Computed values

HSE06 on r2SCAN geometries gives SiGe (F-43m) with Al on 3.12% of the Si sites (7.3×10²⁰ cm⁻³) (ordered alloy, periodic array of neutral dopants, at the undoped r2SCAN lattice, no spin-orbit coupling) (remark: not checked against measurements) an energy of the L valley above the CBM (undoped) of 0.427 eV and a doping-induced change in the conduction valley offset E_L − E_c of 0.022 eV.